DFT results

Formula	Symmetry	Functional	Bulk elastic modulus [GPa]
GeTeSe	Pna2_1	r2SCAN+rVV10	19